Calculated properties

When AlGa₂YN₄ (Pm) (+1.6% [100] uniaxial strain) is calculated with PET-OMat-S (machine-learned potential), the energy relative to the unstrained structure is 1.772 meV/atom and the applied uniaxial stress (σ > 0 for tension) is 2.754 GPa. When Ni₃PdGe₂Si₂ (Pm) (-0.5% (001) biaxial strain) is calculated with PET-OMat-S (machine-learned potential), the energy relative to the unstrained structure is 0.421 meV/atom and the average in-plane stress (σ_xx + σ_yy)/2 (tensile > 0) is -0.988 GPa. When chalcopyrite GaCuSe₂ (+1.6% biaxial (001) strain at constant perpendicular cell length) is calculated with SevenNet-0 (machine-learned potential), the energy relative to the unstrained structure is 4.292 meV/atom and the average in-plane stress (σ_xx + σ_yy)/2 (tensile > 0) is 1.832 GPa. We ran DFT (PBEsol) on Ti₂SrBaO₆ (I4mm) (+2.4% biaxial (001) strain at constant perpendicular cell length) and found that its energy relative to the unstrained structure is 16.78 meV/atom and its average in-plane stress (σ_xx + σ_yy)/2 (tensile > 0) is 8.950 GPa. When FeB₂ (Pnma) (-2% (010) biaxial strain) is calculated with PET-OMat-S+D3(BJ) (machine-learned potential), the energy relative to the unstrained structure is 12.24 meV/atom and the average in-plane stress (σ_xx + σ_yy)/2 (tensile > 0) is -14.46 GPa. When a sheet of PtTe₂ (+1% equibiaxial in-plane strain) is calculated with DFT (PBEsol) (remark: doubtful), the energy relative to the unstrained structure is 2.432 meV/atom. When Sn5SiGe6 (P3m1) (-1% biaxial strain in the (11-20) plane) is calculated with MS2 (remark: doubtful), the energy relative to the unstrained structure is 1.944 meV/atom. We ran WC on rock-salt CdS (+4.5% (001) biaxial strain) and found that its energy relative to the unstrained structure is 31.42 meV/atom and its average in-plane stress (σ_xx + σ_yy)/2 (tensile > 0) is 5.203 GPa. We ran r2SCAN meta-GGA on Bi₂Ag₃SbSe₆ (P3̄m1) (applied [11̄00]–[0001] shear of +2.4%) and found that its energy relative to the unstrained structure is 0.928 meV/atom and its shear stress σ_s is 0.510 GPa. When GaBNP (P6̄m2) (+2.4% biaxial (0001) strain at constant perpendicular cell length) is calculated with PBE+D3(BJ), the energy relative to the unstrained structure is 28.20 meV/atom and the average in-plane stress (σ_xx + σ_yy)/2 (tensile > 0) is 12.02 GPa. When GaInN₂ (P3m1) (+2% biaxial (0001) strain at constant perpendicular cell length) is calculated with GFN1-xTB (tight binding), the energy relative to the unstrained structure is 6.969 meV/atom and the average in-plane stress (σ_xx + σ_yy)/2 (tensile > 0) is 3.598 GPa. When MoNbO₅ (Amm2) (-2.25% (001) biaxial strain) is calculated with CHGNet 0.3.0 (machine-learned potential), the energy relative to the unstrained structure is 14.47 meV/atom and the average in-plane stress (σ_xx + σ_yy)/2 (tensile > 0) is -7.400 GPa. We ran PBE+D3(BJ) on Al₂B₂N₂AsP (P6̄m2) (applied [112̄0]–[0001] shear of +1.2%) and found that its energy relative to the unstrained structure is 0.060 meV/atom and its shear stress σ_s is 0.111 GPa. We ran SevenNet-l3i5 (machine-learned potential) on CdSnTe2 (Cmmm) (+4.5% shear strain between [010] and [001]) and found that its energy relative to the unstrained structure is 2.682 meV/atom and its shear stress σ_s is 0.618 GPa. We ran MACE-MPA-0 (machine-learned potential) on Al₂GaInO₆ (Cm) (-0.5% (001) biaxial strain) and found that its energy relative to the unstrained structure is 0.396 meV/atom and its average in-plane stress (σ_xx + σ_yy)/2 (tensile > 0) is -1.146 GPa. When cubic Ag2O (Pn-3m) (-0.8% biaxial strain in the (001) plane) is calculated with PET-OMAD-S+D3(BJ) (machine-learned potential), the energy relative to the unstrained structure is -0.213 meV/atom and the average in-plane stress (σ_xx + σ_yy)/2 (tensile > 0) is 0.228 GPa.